{"compound": "BO3SbSr3", "space_group": "P63/mmc, hexagonal", "method": "HSE06", "energy of formation [eV per atom]": -2.46}
{"compound": "C2TaTi", "space_group": "R-3m, rhombohedral", "method": "r²SCAN", "highest vibration at Γ, without the longitudinal shift [cm⁻¹]": 732}